First-principles data

strained cells' levels (r2SCAN, without spin-orbit coupling) gives Cu₂MgIn₂S₅ (Cm) a deformation potential Ξ of the conduction band of 4.2 eV. HSE gives Cs₄CdGa₁₂Sb₆P₄ (R3̄) a theoretical band gap of 0.2 eV. r2SCAN with independent particles and HSE06's gap predicts that Mg₃As₂I₁₂ (P622) has an Abbe number V_d of 8.6, a polarization anisotropy of the absorption onset of 0.02 eV, an ε_∞ (IPA) of 3.30, a maximum theoretical power conversion efficiency (PCE) of a solar absorber layer 500 nm thick of 0.7 % and a linear absorption coefficient at a wavelength of 589 nm of 0.00 per μm. r²SCAN predicts that Na₂NiHfO₄ (P2/m) has a magnetic moment of 0.0 Bohr magnetons per atom. r²SCAN predicts that Ba₁₀Ge₇O₃ (P6̄m2) has a photon-energy span of the hyperbolic band of 0.00 eV, a chroma C* of 4, a lightness in CIE L*a*b* colour space of 64, a color coordinate a* of -3, a CIELAB yellow-blue coordinate b* of -3 and a lowest plasma energy E_p over electric-field directions of 0.51 eV. r2SCAN+U gives AgCu2HfTa3O11 (C2/c) a formation energy from the elements of -2.6 eV atom⁻¹. r²SCAN predicts that YSc₂Zr₂N₅ (R3̄m) has a formation energy from the elements of -2.0 eV atom⁻¹. HSE gives LiBa₂UO₄N (Cmme) a theoretical band gap of 2.8 eV.